DFT-PBEsol predicts that AgKO₂ in Pmmm (-3% biaxial (001) strain at constant perpendicular cell length) has an electron effective mass m* of 0.67 m0.
PBEsol+D3(BJ) gives Br₂CsNa in P4/nmm (in the CsAgBr₂ lattice) an electron effective mass m* of 0.32 m0.
DFT-PBEsol gives As₂Ba₃O₈ in R3̄m an electron effective mass m* of 0.42 m0.
hybrid DFT (HSE06) predicts that K₂O₆TiZr in Cm (+1.6% axial strain in the [100] direction) has an electron effective mass m* of 1.48 m0.
DFT (r2SCAN) gives BaHf₂O₇Zr in C2 (in the BaZrTi₂O₇ lattice) an electron effective mass m* of 0.51 m0.
r2SCAN+rVV10 gives C₄H₁₀Cl₂N₁₀Zn in C2/c (pressurized to 12 GPa) (remark: doubtful) an electron effective mass m* of 4.01 m0.
DFT-PBEsol predicts that Cd₃MgS₂Se₂ in R3m has an electron effective mass m* of 0.11 m0.
In the lab, Nb2O5 (phase not stated) at ambient pressure shows an electron mass of 3 m_e (density-of-states). r2SCAN+rVV10 gives Nb2O5 in P-1 (at 12 GPa) an electron effective mass m* of 1.37 m0.
DFT (r2SCAN) predicts that TiRuAl2 in F-43m (+2.25% biaxial strain in the (111) plane, other dimensions held) has an electron effective mass m* of 0.39 m0.
r2SCAN+rVV10 gives H₈N₂S₂Sn₄ in C2/c (biaxial ε_∥ = -1%, (001) plane) an electron effective mass m* of 0.67 m0.
DFT-PBEsol gives AsGa₆P₅ in C222 (remark: doubtful) an electron effective mass m* of 0.39 m0.
DFT (r2SCAN) gives Cu₂H₃O₁₀RbS₂ in C2/m (in the KH₃Cu₂S₂O₁₀ lattice) (remark: doubtful) an electron effective mass m* of 8.86 m0.
MS1 gives BeGa₂N₄Si in I4̄2m an electron effective mass m* of 0.32 m0.
DFT-PBEsol gives Ba₄CaO₅ in I4/m (remark: doubtful) an electron effective mass m* of 0.54 m0.
DFT (LDA) predicts that Mg₂N₄SiSn in I4̄ has an electron effective mass m* of 0.27 m0.
hybrid DFT (HSE06) gives Cd₂HgMg₃Se₆ in P3m1 (pressurized to 2 GPa) an electron effective mass m* of 0.15 m0.
HSE06+D3(BJ) gives C₁₀H₁₄O₄Pt in P1̄ (pressurized to 4 GPa) (remark: doubtful) an electron effective mass m* of 2.14 m0.
DFT-PBEsol predicts that Cs4Ca2Cl4IBr3 in Amm2 (+0.5% uniaxial strain along [010]) has an electron effective mass m* of 0.36 m0.
DFT-PBEsol predicts that digallium pentatelluride in I4/m (+1.12% [001]/[100] shear strain) (remark: doubtful) has an electron effective mass m* of 0.15 m0.
Experimentally, unstrained SiC (15R, R3m) has an electron mass of 1 m_e. DFT-PBEsol gives 15R-SiC in R3m (+1.6% uniaxial strain along [1-100], other dimensions held) an electron effective mass m* of 0.34 m0.
DFT-PBEsol predicts that HgMg₂Te₄Zn in Cm has an electron effective mass m* of 0.10 m0.
PBEsol+D3 predicts that Ga3Al5PAs7 in R3m (remark: doubtful) has an electron effective mass m* of 0.09 m0.
mTASK gives CsBe4As3 in P4/mmm an electron effective mass m* of 0.36 m0.
DFT (LDA) predicts that C₂H₅N₃O₃ in Cc (pressurized to 4 GPa) (remark: doubtful) has an electron effective mass m* of 2.16 m0.